crystal & space group & case & functional & remark & result \\
\hline
DyBr$_2$Cl & C2/m & - & optB86b-vdW & - & heat of formation -2.09 eV per atom \\
Mg3HgSe4 & P-43m & (100) surface & r²SCAN+rVV10 & - & adsorption energy of H from the exchange-correlation functional chosen for this run 0.61 eV \\
Ca$_3$Ga$_2$N$_4$ & C2/c & - & derived from HSE06, and from the study of doping limits (r²SCAN, against HSE06's band edges) & - & Fermi energy range ΔE$_F$ between the two doping limits 2.05 eV \\
Hf$_2$Ti$_3$C$_4$ & C2/m & - & r²SCAN & - & heat of formation -0.94 eV per atom \\
Ba$_2$Cu$_2$ZrSe$_5$ & C2/m & - & r²SCAN & - & shear modulus 27 GPa; modulus of elasticity 70 GPa \\
Nb$_3$Co$_2$Si & Fd$\bar{3}$m & - & r²SCAN & - & volume 14.4 A^3/atom \\
V$_2$N (divanadium nitride) & P4$_2$/mnm & - & r²SCAN & the magnetic order is undecided & net magnetization 0.00 μB per atom \\
Ti$_8$O$_2$N$_3$ & C2/m & - & r²SCAN & - & net magnetization 0.00 μB per atom \\